Calculated properties

monoclinic Ni$_{2}$RuSi$_{8}$Ti [P2/m] (pressurized to 2 GPa) was studied in PET-OMat-S (machine-learned potential), where its V/N equals 14.3 Å³/atom.
tetragonal CoCu$_{2}$ [I4/mmm] was studied in GGA-PBE, where its electronic density of states near the Fermi level (within about 0.2 eV) equals 0.798 states/eV per atom, its ⟨v$_{F}$⟩ equals 3.660 10⁵ m/s, its spin polarisation near the Fermi level equals -62.34 % and its largest local magnetic moment (spin contribution) equals 1.673 μB.